Simulation summary

With RPBE-D3(0) on r2SCAN+rVV10 geometries, we obtain for one CH<sub>4</sub> molecule on free-standing nanoporous graphene (one C6 ring removed, 6 pore-edge C atoms replaced by O) (remark: r2SCAN+rVV10 missed its lab check on the few such cases measured) an energy of physisorption (negative if energetically favourable) of -0.140 eV. Calculations on AlMe2Cl adsorbed on GaN(0001), with three Cl for every four top Ga atoms (coverage 0.95 per nm², intact) with ωB97M-V//r2SCAN+rVV10 (remark: not checked against measurements; the slab has an unscreened polarization field; at best metastable, as a reacted form is lower in r2SCAN+rVV10; a bond of the surface opens) yield an E<sub>ad</sub> with ½ E([AlMe2Cl]2) as the gas-phase reference of -0.12 eV.